Computed values

[PBEsol] Ru2Rh4In5Ga in I4mm, +2% uniaxial deformation along [110]: near-Fermi-level density of states (DOS, window half-width ≈ 0.4 eV) = 0.437 states/eV per atom, E_strain = 2.731 meV/atom, uniaxial tensile stress (negative in compression) = 2.726 GPa
[PBEsol] ZnHgSeTe in P3m1: mean atomic volume = 28.3 Å³ per atom
[PET-OMat-S (machine-learned potential)] Ga2AlPSb2 in Imm2: lowest zone-center optical phonon frequency (negative if imaginary) = 56.80 cm⁻¹
[HSE06] CaInLiS3 in C2/m: calculated energy gap = 2.46 eV
[MACE-MPA-0 (machine-learned potential)] Co3Al2 in R-3m: G_VRH = 40.47 GPa, VRH Young's modulus = 110.0 GPa, C11 = 218.1 GPa, C12 = 125.1 GPa, C13 = 53.89 GPa, C33 = 270.8 GPa
[PET-OMat-S (machine-learned potential)] NaRhTe2 in P-3m1: lowest zone-center optical phonon frequency (negative if imaginary) = 104.0 cm⁻¹
[MGGAC] CuCOBr in Pmn21: calculated lowest direct bandgap = 3.155 eV
[PBEsol] MgMoIr2 in P4/mmm: lowest zone-center optical phonon frequency (negative if imaginary) = 109.3 cm⁻¹
[PBEsol] Ti3MoCuNi in I4/mmm, -1% (110) biaxial strain (remark: without LO-TO splitting): highest Γ-point phonon frequency = 299 cm⁻¹
[rev-vdW-DF2] YZrZn2 in Fm-3m: ΔH_f = -0.28 eV per atom
[HSEsol] YZn2AlSi in Imm2: K_0 = 94 GPa
[r²SCAN] ZrNi3B in Pm-3m: crystal density = 7.745 g/cm^3, mean distance to the closest neighbouring atom = 2.115 Å, cell parameter a = 3.907 Å, mean distance d_avg of the 2 nearest atoms from the Ni site = 1.953 Å